BaCaRu3O10 in Cm by DFT (r2SCAN) (remark: doubtful) → mean Ba–neighbor distance (9 nearest neighbors) 2.804 Å, mean Ca–neighbor distance (9 nearest neighbors) 2.717 Å
BaSrLa2Ni2O8 in Amm2 by DFT (r2SCAN) → mean Ba–neighbor distance (9 nearest neighbors) 2.702 Å